r2SCAN-D4//ωB97X-D3(BJ) run on gas-phase reaction Si(CH3)3(N(CH3)2) + Si(OH)(OSiH3)3 → Si(CH3)3(OSi(OSiH3)3) + HN(CH3)2, second reactant: a molecular model of a lone silanol; surface modeled: silica (remark: not checked against measurements) finished: activation enthalpy at 298 K (from separated reactants, singlet path) = 16.1 kJ/mol
r2SCAN with HSE06 band edges run on monoclinic hafnium oxide (P2₁/c), magnesium at an interstitial site, at the chemical-potential limit giving the lowest formation energy, Δμ(Mg) = -0.28 eV (elemental reference) (remark: a lower state may be missing; not checked against measurements) finished: formation energy with Fermi level at valence band top (charge +2) = -5.58 eV, formation energy with Fermi level in mid gap = 0.11 eV
PBE0-D3(BJ)//ωB97X-D3(BJ) run on gas-phase dissociative ionization e⁻ + PHMe → PMe⁺ + H + 2 e⁻ (remark: not checked against measurements) finished: thermochemical threshold energy at 0 K = 12.01 eV
RPBE on r2SCAN+rVV10 geometries run on single Ni atom on freestanding pristine monolayer GaSe (remark: not checked against measurements) finished: barrier to pass through the sheet from its deepest site = 1.35 eV